r2SCAN meta-GGA run on Na7CuMo4O16 in P2/m finished: elastic shear modulus = 15 GPa, modulus of elasticity in tension = 42 GPa
r2SCAN meta-GGA run on Sr2ZrMoO6 in P21/c finished: elastic shear modulus = 80 GPa, modulus of elasticity in tension = 206 GPa
DFT-LDA run on LaCu4P2 in P42/mnm finished: elastic shear modulus = 35 GPa, modulus of elasticity in tension = 96 GPa
r2SCAN meta-GGA run on NaSr14B5N15 in P4/m finished: elastic shear modulus = 18 GPa, modulus of elasticity in tension = 50 GPa
r2SCAN meta-GGA run on CsScW2O8 in P-3m1 finished: elastic shear modulus = 19 GPa, modulus of elasticity in tension = 48 GPa
r2SCAN meta-GGA run on CdZn2SiAs2S2 in P-4m2 finished: elastic shear modulus = 34 GPa, modulus of elasticity in tension = 88 GPa
r²SCAN+U run on LiMg3Ti7SiO16 in P1 finished: elastic shear modulus = 71 GPa, modulus of elasticity in tension = 184 GPa
r2SCAN meta-GGA run on LaCo2B2 in I4/mmm finished: elastic shear modulus = 88 GPa, modulus of elasticity in tension = 219 GPa